First-principles data

When KHgScF6 (#163) is calculated with r2SCAN, the electron effective mass is 0.97 m0.
When the 121Sb Mössbauer spectrum of Ba2Pt6SnSb (C2/m) is calculated with r2SCAN, the Sb isomer shift δ (vs. InSb) is 2.57 mm/s, the Sb quadrupole coupling constant is -2.61 mm/s, the V_zz(Sb) is 5.94 ×10²¹ V/m² and the quadrupole asymmetry parameter for antimony is 0.42.